Computed values

Within r2SCAN, the point defect Hᵢ in niobium nitride NbN in P6̄m2 (most favorable position, H surrounded by 3 Nb and 6 N atoms) is found to have a shortest H-Nb distance of 1.78 Å, a shortest H-N distance of 2.27 Å and a distance of H from the nearest ideal Nb site of 1.72 Å.